DFT results

Q: What does RPBE//r²SCAN+rVV10 give for the etch step (*Si)SiCl3 + Cl(g) → *Si• + SiCl4(g) (Cl• breaking the last Si-Si back bond) on Si(111) with a full layer of H, one on each top Si atom (surface area of 1.15 nm² per cell) (remark: not checked against measurements)?
A: The desorption energy of the gaseous product is -0.21 eV.